Computed values

compound & space group & functional & result \\
\hline
ZrCo$_{5}$ & P6/mmm, no. 191 & r2SCAN+SOC & MAE density 2.38 MJ/m³; magnetic anisotropy energy (MAE) 0.23 meV per magnetic atom; magnetocrystalline anisotropy field μ₀H_A 5.3 T \\
Nb$_{6}$FeGa$_{2}$ & P$\bar{6}$2m, no. 189 & r2SCAN+SOC & MAE density -0.0080 MJ/m³; magnetic anisotropy energy (MAE) -0.0075 meV per magnetic atom \\